{"compound": "tetragonal Mn3Pt12Cu", "space_group": "P4/mmm, No. 123", "method": "rev-vdW-DF2", "remark": "doubtful: it includes the strain energy of another functional's geometry", "formation energy from the elements [eV/atom]": -0.27}
{"compound": "InAlPAs", "space_group": "P3m1", "method": "DFT (r2SCAN)", "Voigt–Reuss–Hill shear modulus [GPa]": 38.17, "Young's modulus (Voigt–Reuss–Hill average) [GPa]": 97.33, "C11 [GPa]": 127.5, "C12 [GPa]": 50.07, "C13 [GPa]": 35.48}
{"compound": "trigonal AgAu2CuIn2", "space_group": "P3m1, No. 156", "method": "sX-LDA", "calculated bandgap energy [eV]": 0.00}
{"compound": "hexagonal Ta2RuC", "space_group": "P63/mmc, No. 194", "system": "at 15 gigapascals", "method": "DFT (r2SCAN)", "volume [Å³ per atom]": 13.1}